Co3ZnC (space group Pm-3m), Cd substituting for Zn, 12.5% Cd by PBEsol => D(E) averaged from about 0.4 eV below to about 0.4 eV above E$_F$ 0.989 states/eV per atom, spin polarization near the Fermi level -28.00 %, total magnetization of the cell 8.076 μ_B, largest atomic spin magnetic moment 0.372 μ_B
CuAsSe (space group Pnma, #62), $\mathrm{Si_{As}}$, 1 in 8 by optPBE-vdW => D(E) averaged from about 0.4 eV below to about 0.4 eV above E$_F$ 0.216 states/eV per atom
Ta$_4$InC$_2$As (space group P$\bar{6}$m2, #187) by r²SCAN-L => D(E) averaged from about 0.4 eV below to about 0.4 eV above E$_F$ 0.381 states/eV per atom
A15 Nb$_3$Ge, $\mathrm{Pb_{Ge}}$, 1 in 8 by HSE06 => D(E) averaged from about 0.4 eV below to about 0.4 eV above E$_F$ 0.842 states/eV per atom
Pt$_2$Pd$_3$Cu (space group P4/mmm, #123), $\mathrm{v_{Pt}}^{×}$, 54-atom cell by r2SCAN => D(E) averaged from about 0.4 eV below to about 0.4 eV above E$_F$ 1.255 states/eV per atom
TiTaFeCo (space group F$\bar{4}$3m, #216), $\mathrm{Ta_{Fe}}^{×}$, 32-atom cell by r2SCAN => D(E) averaged from about 0.4 eV below to about 0.4 eV above E$_F$ 0.621 states/eV per atom, spin polarization near the Fermi level 55.21 %, largest atomic spin magnetic moment 1.396 μ_B
Fe4CoPt3 (space group C2/m), Ag substituting for Pt (next to 4 Co and 8 Fe), 1 in 12 by r2SCAN (remark: doubtful: the cells may differ in a second way, such as a distortion that only some of them made, so their differences needn't come from the stated change) => D(E) averaged from about 0.4 eV below to about 0.4 eV above E$_F$ 0.566 states/eV per atom, spin polarization near the Fermi level -55.95 %, total magnetization of the cell 60.95 μ_B, largest atomic spin magnetic moment 3.282 μ_B
ZrAgZn$_2$ (space group P4/mmm, #123), $\mathrm{Na_{Zr}}$, 1 in 8 by mBEEF (remark: doubtful: the average over energy may be far from the value at the Fermi level itself, and can even change the other way) => D(E) averaged from about 0.4 eV below to about 0.4 eV above E$_F$ 0.497 states/eV per atom
Cu$_3$AsS$_4$ (space group P$\bar{4}$3m, #215), $\mathrm{Na_{As}}$, 1 in 4 by r2SCAN => D(E) averaged from about 0.4 eV below to about 0.4 eV above E$_F$ 0.491 states/eV per atom
ZrTiN2 (space group P4mm), Mo substituting for Zr (site 4 of 4), 12.5% Mo by PBEsol => D(E) averaged from about 0.4 eV below to about 0.4 eV above E$_F$ 0.431 states/eV per atom
Ca5GaGe2 (space group I4/mcm), neutral Ga vacancy, 32-atom cell by mBEEF => D(E) averaged from about 0.4 eV below to about 0.4 eV above E$_F$ 0.512 states/eV per atom
TiBiAl$_2$O$_6$ (space group R3, #146), $\mathrm{v_{Ti}}^{×}$, 40-atom cell by PBEsol => D(E) averaged from about 0.4 eV below to about 0.4 eV above E$_F$ 0.000 states/eV per atom, total magnetization of the cell 0.000 μ_B, largest atomic spin magnetic moment 0.000 μ_B